First-principles data

silver indium sulfide (AgInS2) (space group Pna2_1, orthorhombic), (010) surface plane, slab: large by the study of adsorption in HSE06 (starting from r2SCAN+rVV10's structures) (remark: at this coverage) -> adsorption energy E_ads of H at the HSE06 level 0.72 eV